Within r²SCAN, a Ga atom (bonded to 4 O; to 5 O without the defect; 2.14 Å from the defect) at an O vacancy (charge +2; the missing O was bonded to 2 Ga and 2 Zn; nearest metals Ga at 2.1 Å, Zn at 2.2 Å, Zn at 2.3 Å, Ga at 2.3 Å and In at 3.4 Å) in a-InGaZnO4 obtained at a quenching rate of 3 K ps⁻¹ (remark: such values missed their lab check; a learned potential made the glass) is found to have a ⁷¹Ga quadrupolar coupling constant C_Q of 21.6 MHz and an asymmetry parameter of the nuclear quadrupole interaction of 0.40.